1. Ba₂ZrTiO₆ (P4/mmm), (110) biaxial strain, ε = -1%: PET-OMat-S+D3(BJ) (machine-learned potential) volume 13.7 Å³/atom